Simulation summary

## Al8SbAs7 (space group F-43m, no. 216), Ir atom occupying an Al lattice site, site 16e of an ordered alloy, neighbours 3×As and 1×Sb, ⟨d⟩ = 2.49 Å
r²SCAN results
net atomic charge of Ir from Bader analysis, defect charge state +2: -0.32 e
net atomic charge of Ir from Bader analysis, defect charge state +1: -0.33 e
net atomic charge of Ir from Bader analysis, defect charge state -1: -0.45 e